transition-state theory on rev-vdW-DF2//r2SCAN+rVV10 gives the reaction C5H9O2* + H2 → tBuCOOH + H* at a full inhibitor layer of pivalic acid (bound by tBuCOOH + OH* → C5H9O2* + H2O; 3.6 per nm²) on amorphous Al2O3 with 7.2 OH/nm² (1.11 nm² cell, gas at 10 Pa) (remark: r2SCAN+rVV10 missed its lab check on layers' densities and losses; a higher saddle may lie on the way; one patch of a glass that a learned potential made; the slab has a lower form) an activation energy of the reaction from the adsorbed state, from the local Arrhenius slope at 250 °C of 1.35 eV, a log10 of the forward rate constant from the adsorbed state (s⁻¹) at 250 °C of -4.0, a log10 of the rate constant of the reverse reaction in s⁻¹ at 250 °C of 10.8 and a base-10 logarithm of the reactive sticking coefficient, 250 °C of -17.2.
r2SCAN+rVV10 predicts that magnesium- and zirconium-codoped wurtzite AlN, with 8.33% and 8.33% of cation sites occupied, respectively ((0001) film at -3% biaxial strain, one quasi-random Al40Mg4Zr4N48 cell) (remark: this method missed its lab check) has a high-frequency relative permittivity ε∞ perpendicular to c of 4.55 and an ε∞ parallel to c of 4.82.
ωB97M-V//ωB97X-D3(BJ) gives the gas-phase dissociative electron attachment e⁻ + TiCl3(OMe) → TiCl2(OMe) + Cl⁻ (remark: not checked against measurements; unsure, as CCSD(T) disagrees) a minimum energy thermochemically required for the reaction at 0 K of 0.20 eV.
ωB97M-V//ωB97X-D3(BJ) gives the gas-phase dissociation MoCl5(NHtBu) → MoCl4(NHtBu) + Cl (remark: not checked against measurements; the neutral has a lower form) a dissociation energy at 0 K of 0.96 eV.
optB88-vdW//rev-vdW-DF2 gives the surface reaction CH3C(CH2)C(CH2)(CH3)O_ads → CH3C(CH)C(CH2)(CH3)O_ads + H_ads on single-crystal Ru(0001) (remark: not checked against measurements) a ΔE_rxn (species adsorbed separately) of -0.17 eV.
ωB97M-V/SMD//B3LYP-D4 predicts that the third transition state in the aqueous cleavage of the Ge-Ge bond of Ge(GeH3)(OH)2-GeH3 (a cluster model of germanium) by HF with acetic acid (3 further explicit waters, etchant at 1 mol/L, its parts already together, associative path; at this point: 2 H transfers) has an intrinsic atomic orbital (IAO) charge on the Ge center of 1.40 e and a partial charge on the leaving germanium from intrinsic atomic orbital analysis of -0.27 e.
HSE06 ΔSCF on r2SCAN+rVV10 geometries gives an N atom (in C6H16NSi; bonded to 2 C and Si) of reacted SiH3(NiPr2) (split into C6H16NSi (on O) and H (on Si)) on SiO2 (amorphous, dried, strained and exposed Si, free OH: 1.4/nm²) (coverage 0.69 per nm²) (remark: its lab check passed, but had no case like this; one small patch, and a learned potential made the glass; the surface is metastable, as it has a lower form; other products may be lower) a N 1s BE (vs. E_vac of the adsorbate-free surface, one-point calibration to experiment) of 403.58 eV.
r²SCAN gives an O atom (bonded to 3 In; 3.40 Å from the defect) at an O vacancy holding one H (charge -1; as H on metal; the missing O was bonded to 3 In; nearest metals In at 1.4 Å, In at 1.9 Å, In at 2.3 Å, In at 3.1 Å and In at 3.8 Å) in In2O3 (amorphous) (remark: not checked against measurements; a learned potential made the glass; metals trap two of the electrons, and in HSE06 such forms are almost never as stable as charge +1; without the cell's charged background, about 0.2 eV higher per unit of positive charge; with the core hole its sign may differ) an initial-state O 1s core-level binding energy shift relative to the O average in the defect-free film of -0.19 eV and a change in the atom's initial-state O 1s binding energy on introducing the defect of -0.09 eV.
ωB97M-V//r2SCAN+rVV10 predicts that the reaction O-H* + SiMe3(OEt) → O-SiMe3* + EtOH (first ligand exchange) on hydroxylated m-HfO2(-111), OH_t = 2.3 nm⁻² and OH_br = 2.3 nm⁻² (t = terminal, br = bridging) (1.31 nm² cell) (remark: not checked against measurements; other bonds change too) has a reaction energy ΔE, separated reactants → separated products of -0.36 eV, a reaction energy from separated reactants to adsorbed products, before desorption of -1.34 eV and an E_des (product) of 0.98 eV.
rev-vdW-DF2 gives the reaction 3 Ir(acac)3(g) + 5/3 Si3H8(g) → Ir3Si5(s) + 9/2 CH3CHCH2(g) + 9 CH2CO(g) + 9/2 C2H4(g) + 9/2 CO2(g) + 20/3 H2(g) (acac: acetylacetonate) (remark: this method missed its lab check, putting depositions too far uphill) an electronic contribution to the reaction energy of 9.10 eV, a ΔG_rxn (200 °C, each gas at 1 bar) of -10.90 eV, a ΔG_rxn (300 °C, each gas at 1 bar) of -14.62 eV and a ΔG_rxn (400 °C, each gas at 1 bar) of -18.31 eV.
ωB97M(2)//PBE0-D3(BJ) gives the gas-phase reaction AlH2(OEt) → AlH3 + MeCHO (remark: not checked against measurements; the saddle lies below the separated products) a ΔH‡ (298 K), one step of 151.3 kJ/mol.
HSE06 predicts that an oxygen dopant on a nitrogen site in beta-Si3N4 (on the N site with 3 Si neighbours at a mean 1.73 Å, net spin 0 μB at charge +1 and 1 μB at charge 0) (remark: one charge is never the lowest (negative U)) has a generalized coordinate change ΔQ, charge states +1/0 of 6.13 amu^½ Å and a largest shift in atomic position between the relaxed +1 and 0 charge states of 1.10 Å.
r2SCAN-D4//ωB97X-D3(BJ) predicts that the gas-phase dissociative ionization e⁻ + Ti(OMe)3 → Ti(OMe)2⁺ + OCH3 + 2 e⁻ (remark: not checked against measurements) has a minimum energy thermochemically required for the reaction at 0 K of 10.89 eV.
r2SCAN+rVV10 predicts that polar Pca2₁ ZrO2 with cation-site fractions of 3.12% Lu and 3.12% Ta (stress-free, one quasi-random Zr30LuTaO64 cell, uniform polarization reversal through the tetragonal structure) (remark: this method missed its lab check; real films switch at far lower fields) has a homogeneous-switching coercive field from the path's steepest slope, forward of 10.8 MV/cm and an intrinsic coercive field from the maximum slope of the switching path, backward of 10.9 MV/cm.
Experimentally, ZrAl3 (phase not stated) has a work function of 3.31 eV (1400 K, approximate). r2SCAN+rVV10//rev-vdW-DF2 predicts that the (103) surface plane of intermetallic ZrAl3 (space group I4/mmm, tetragonal) (outer planes as cut: Zr/Al/Al/Al at depths of 0.0/0.4/0.8/1.2 Å, axes: 4.0 × 4.0 × 17.3 Å) (remark: not checked against measurements) has a work function of 3.62 eV.
HSE06 ΔSCF on r2SCAN geometries gives Ga on Ge's site next to a vacancy of O in rutile GeO2 (space group P42/mnm) (charge +1, atom: Ge with 5 O at 1.77 to 1.88 Å, 2.1 Å from the defect) (remark: such values missed their lab check) a Ge 2p core-level shift relative to the perfect crystal of 0.70 eV.
HSE06 (partly with r2SCAN force constants) + T-matrix and Boltzmann transport gives Be on B's site in zinc-blende BP (space group F-43m) (charge -1, no free-carrier scattering, 1e20 defects/cm³) (remark: the same calculation in r2SCAN missed its lab check on dopants that give free carriers) a mode-averaged phonon scattering rate at 1.5 THz due solely to defect-induced mass disorder of 0.00011 ns⁻¹, a mode-averaged phonon scattering rate at 2 THz due solely to defect-induced mass disorder of 0.00036 ns⁻¹, a mode-averaged phonon scattering rate at 3 THz due solely to defect-induced mass disorder of 0.0019 ns⁻¹, a mode-averaged phonon scattering rate at 4 THz due solely to defect-induced mass disorder of 0.0063 ns⁻¹, a mode-averaged phonon scattering rate at 6 THz due solely to defect-induced mass disorder of 0.043 ns⁻¹ and a mode-averaged phonon scattering rate at 8 THz due solely to defect-induced mass disorder of 0.19 ns⁻¹.
RPBE//rev-vdW-DF2 predicts that SiHBr on the Si-terminated C49-TiSi2(021) surface (a < c < b) (remark: the same calculation in rev-vdW-DF2 missed its lab check; some starts fell apart, so it may be short-lived) has a reaction energy to form it from the gases SiH4, HBr and H2 of -0.98 eV.
r²SCAN gives B-doped Ir Σ5 (310)[001] symmetric tilt grain boundary (fcc) (most stable site, one solute atom per 0.94 nm²) a d_min(B-Ir) at the B solute of 2.07 Å, a Bader charge of solute B of 0.39 e and a V_Voronoi of the B solute of 10.5 Å^3.
r2SCAN+rVV10 predicts that a 4-atom Cu cluster on Si(111), with one H on each top Si atom (lowest heaped or upright form) has a shortest Cu-Cu internuclear distance in the cluster of 2.29 Å, a d_min to surface H of 1.59 Å, a net Bader charge of the cluster of -0.12 e, a ms of the cluster (Hirshfeld, net) of 0.0 μB and a metal–support adhesion energy of the whole cluster, with the free cluster held in its adsorbed shape (positive if bound) of 3.30 eV.
DD-r2SCAN predicts that a beryllium dopant on a gallium site in gallium nitride GaN (net spin 1 μB at charge 0 and 0 μB at charge -1) (remark: this level is far from its measurements; such values missed their lab check) has a ħΩ (charge 0, 0/-1 configuration coordinate) of 35 meV, an energy released on relaxing charge state -1 from the equilibrium geometry of charge state 0 to its own of 1.24 eV, a S (q = -1, from the q = 0 geometry) of 24, a ħΩ (charge -1, 0/-1 configuration coordinate) of 50 meV and a photoluminescence linewidth at 0 K for recombination of a conduction-band electron with the defect in charge state 0 of 0.45 eV.
r²SCAN gives an O vacancy with added 2 H near the interface of monoclinic HfO2(001) on amorphous SiO2 (0.5 Å into the monoclinic HfO2 from interface 2) (remark: one site in one model; includes a wider rearrangement of the stack; not checked against measurements) a passivation reaction energy (negative if exothermic) exchanging atoms with H2 molecules (Fermi level at mid-gap of monoclinic HfO2) of -1.52 eV.
optB88-vdW//rev-vdW-DF2 predicts that CH2CHC(O)CHCCHC* + O* → CHCHC(O)CHCCHC* + OH* on Ni(111) (remark: not checked against measurements) has a ΔE_rxn (species adsorbed separately) of 0.36 eV.
ωB97M-V//ωB97X-D3(BJ) gives the gas-phase dissociative electron attachment e⁻ + Cu(acac)(PF3) → Cu(acac) + PF3⁻ (acac: acetylacetonato) (remark: not checked against measurements) a minimum energy thermochemically required for the reaction at 0 K of 1.68 eV.
r²SCAN predicts that an O atom (bonded to 3 In and 1 Zn; 3.73 Å from the defect) at an O vacancy holding one H (charge -1; as H on metal; the missing O was bonded to 3 In and 1 Zn; nearest metals In at 1.9 Å, In at 2.2 Å, In at 2.2 Å, In at 2.4 Å and Zn at 2.9 Å) in amorphous In-Ga-Zn-O (In:Ga:Zn = 4:2:3) (remark: not checked against measurements; a learned potential made the glass; it may ionize in a larger cell; metals trap two of the electrons, and in HSE06 such forms are almost never as stable as charge +1; without the cell's charged background, about 0.2 eV higher per unit of positive charge; with the core hole its sign may differ) has an initial-state O 1s core-level binding energy shift relative to the O average in the defect-free film of -0.18 eV and a change in the atom's initial-state O 1s binding energy on introducing the defect of -0.44 eV.
RPBE + transition-state theory with a kT/h prefactor gives normal Si-Si bond near the interface between Si(001) and SiO2 (0.2 Å into the amorphous SiO2 from interface 2, total charge 0, reaction: Si-Si + HCl → Si-Cl + H-Si) (remark: one path at one site in one model; an end point may not be fully relaxed; more than one step, with one saddle converged; not checked against measurements) a log10 kf (kf in s⁻¹, ZPE-corrected) at 125 °C of -18.8 and a log10 kf (kf in s⁻¹, ZPE-corrected) at 400 °C of -5.6.
scalar-relativistic Hartree-Fock predicts that an isolated neutral O–Os atom pair (lowest electronic state found, spin-unrestricted) (remark: unlike r2SCAN's) has a number of unpaired electrons (nα − nβ) at r = 0.7 Å of 2 and a number of unpaired electrons (nα − nβ) at r = 1.5 Å of 4.
detailed balance with unit sticking on optB88-vdW//rev-vdW-DF2 predicts that CH4 on W(110) (remark: the same calculation in rev-vdW-DF2 missed its lab check on binding energies) has a log₁₀ of the desorption rate coefficient in s⁻¹ at 200 °C of 10.9, a log₁₀ of the desorption rate coefficient in s⁻¹ at 300 °C of 11.0 and a log₁₀ of the desorption rate coefficient in s⁻¹ at 400 °C of 11.0.
a collision-limit estimate on PBE0-D3(BJ) predicts that the gas-phase reaction TaF4Br → TaF4 + Br (remark: not checked against measurements) has a common logarithm of an upper bound on the high-pressure-limit rate constant in s⁻¹ at 200 °C of -20.9, a common logarithm of an upper bound on the high-pressure-limit rate constant in s⁻¹ at 300 °C of -14.3 and a common logarithm of an upper bound on the high-pressure-limit rate constant in s⁻¹ at 400 °C of -9.7.
HSE06 on r2SCAN geometries predicts that an O atom (bonded to 3 In and 1 Zn; 2.98 Å from the defect) at interstitial H (charge +1; as a hydroxyl; nearest metals Zn at 2.4 Å, Zn at 2.5 Å, Ga at 2.6 Å, In at 2.8 Å and Zn at 2.8 Å) in a-InGaZnO4 (cooling rate 270 K/ps) (remark: such values missed their lab check; a learned potential made the glass; includes a lasting rearrangement of the glass) has a nuclear quadrupole coupling constant C_Q of ¹⁷O of 3.28 MHz.
transition-state theory on optB88-vdW//r2SCAN+rVV10 predicts that PCl3 adsorbed on Si0.5Ge0.5(100)-(2×1) with the dangling bond of each dimer atom saturated by one Cl (1.22 nm² cell, gas at 10 Pa) (remark: not checked against measurements; one random arrangement of the alloy) has a log10 θeq of the intact molecule at 250 °C, neglecting reactions of -8.8.
optB88-vdW//r2SCAN+rVV10 predicts that the reaction CoCp2 → CoC5H5* + C5H5* (CoCp2 = bis(cyclopentadienyl)cobalt) on bare Cu(111) (0.88 nm² cell) (remark: r2SCAN+rVV10 missed its lab check on barriers; a higher saddle may lie on the way) has a reaction barrier from the adsorbed state of 1.67 eV and an ETS − E(separated reactants) of 0.53 eV.